HfN2TiZr4 [C2/m] | OFR2 | electronic DOS in a window of about ±0.4 eV centered on the Fermi energy 0.647 states/eV per atom
Mo8Ta3W (001) [Immm], d_slab = 9.5 Å | DFT (r2SCAN) | electronic DOS in a window of about ±0.2 eV centered on the Fermi energy 0.818 states/eV per atom
Zn3S2Te [Imm2] | MS1 (remark: doubtful) | orientationally averaged effective hole mass (harmonic average) 0.502 m_0
BaAs2O6 [C2/c], Sn substituting for As (6-fold site), 1 in 8 | vdW-DF-C09 (remark: doubtful: it includes the strain energy of another functional's geometry) | substitution energy E_sub 0.32 eV